- BaAgF$_{6}$ (C2/m, no. 12), (010)-oriented surface, 11.5 Å thick film: LDA work function 7.92 eV
- HfTi$_{3}$N (Amm2, no. 38): r²SCAN formation energy -0.81 eV atom⁻¹
- KNaTa2O6 (Fm-3m), Cs substituting for K, 1 in 4: PBEsol substitution energy 1.39 eV
- ScCoGa$_{3}$ (Pm-3m, no. 221), neutral scandium-on-gallium antisite defect (14-fold site), 30 atoms/cell: r²SCAN electronic density of states near the Fermi level (within about 0.4 eV) 0.536 states/eV per atom
- Cu$_{2}$HgSnSe$_{2}$S$_{2}$ (Fmm2, no. 42): MACE-MPA-0 (machine-learned potential) formation energy -0.29 eV atom⁻¹
- Mg$_{6}$Si$_{2}$N (Fm-3m, no. 225), (111)-oriented surface, 4.9 Å thick film: r2SCAN+rVV10 (remark: doubtful: it includes the strain energy of another functional's geometry) E$_{surf}$ 0.94 J m-2
- CsUZrTe5 (Pmma): r²SCAN electronic density of states near the Fermi level (within about 0.4 eV) 0.515 states/eV per atom, DOS spin polarization near E$_{F}$ 53.92 %, largest single-site spin moment (m$_{max}$) 2.345 μB
- Co$_{2}$PtSi$_{2}$, (100)-oriented film, film thickness ~13 Å, plane indexed on the ordered lattice, Ru replacing the outermost Co atoms: r²SCAN electronic density of states near the Fermi level (within about 0.2 eV) 0.607 states/eV per atom
- NiAuSn$_{3}$ (P2$_{1}$/c, no. 14): PBEsol electronic density of states near the Fermi level (within about 0.4 eV) 0.440 states/eV per atom, Voigt–Reuss–Hill shear modulus 23.72 GPa, E$_{Hill}$ 65.24 GPa, VRH Poisson's ratio 0.376, polycrystalline longitudinal sound velocity 3.445 km/s, speed of sound (shear waves, polycrystal) 1.538 km/s
- HfZr3C2N2 (Pmm2), Mo substituting for Zr (site 3 of 3), 1 in 12: r2SCAN+SOC (remark: doubtful: it includes the strain energy of another functional's geometry) substitution energy 2.61 eV
- Rb2CdZn2S4 (C2/m): HSE06 computed energy gap 2.85 eV
- Ru3GaAl2 (Cmmm), neutral Ga vacancy, 24-atom cell: r²SCAN average displacement of first-nearest-neighbor atoms away from the defect site -0.073 angstrom, largest displacement magnitude among host-lattice atoms 0.093 angstrom
- Pt$_{2}$Co$_{3}$Ru$_{3}$Al$_{8}$ (I4/mmm, no. 139): r²SCAN electronic density of states near the Fermi level (within about 0.4 eV) 0.234 states/eV per atom, enthalpy of mixing ΔH$_{mix}$ from the P4/mmm end members PtCo$_{3}$Al$_{4}$ and PtRu$_{3}$Al$_{4}$ -22.82 meV per atom
- Y$_{2}$Ni$_{3}$TiGe$_{4}$ (P-4m2, no. 115), manganese-for-nickel substitution (8-fold site), sublattice concentration 1/12: HSE12s electronic density of states near the Fermi level (within about 0.4 eV) 0.358 states/eV per atom
- SrCuNiP$_{2}$ (I-4m2, no. 119), (100)-oriented surface, 10.0 Å thick film: r²SCAN work function 3.40 eV
- Y$_{4}$CN (Imma, no. 74), (110)-oriented surface, 5.0 Å thick film: PBEsol electronic density of states near the Fermi level (within about 0.2 eV) 0.858 states/eV per atom
- Mn$_{3}$Co (P6$_{3}$/mmc, no. 194), iron-for-manganese substitution, sublattice concentration 1/18: mBEEF electronic density of states near the Fermi level (within about 0.4 eV) 1.070 states/eV per atom
- Mg2AuSn (P4/mmm): HSE06 (remark: doubtful: it includes the strain energy of another functional's geometry) formation energy -0.33 eV atom⁻¹
- AlB$_{4}$N$_{5}$ (I-4, no. 82), mercury-for-aluminum substitution, sublattice concentration 1/4: rMGGAC net spin magnetisation per cell 1 μB, largest single-site spin moment (m$_{max}$) 0.154 μB
- Cu$_{5}$Ge (Cmmm, no. 65), neutral germanium-on-copper antisite defect (site 1 of 3), 36 atoms/cell: AM05 electronic density of states near the Fermi level (within about 0.4 eV) 0.288 states/eV per atom
- TiRuFeAl (F-43m, no. 216), (110)-oriented surface, 6.3 Å thick film: PBEsol mean nearest-neighbour (NN) spacing 2.487 angstrom, extent of the slab's atomic coordinates along the surface normal 4.365 angstrom, separation of the closest pair of atoms 2.467 angstrom
- LuB$_{2}$C (Pbam, no. 55): SG4 (remark: doubtful: it includes the strain energy of another functional's geometry) formation energy -0.58 eV atom⁻¹
- CuAsSe$_{2}$, (100)-oriented film, film thickness ~8 Å, plane indexed on the ordered lattice, Sb replacing the outermost As atoms: HISS IP 5.30 eV
- In$_{4}$Al$_{2}$P$_{3}$As$_{3}$ (R3, no. 146): MS0 directional harmonic mean hole mass ⟨1/m$_{h}$*⟩⁻¹ 0.192 m0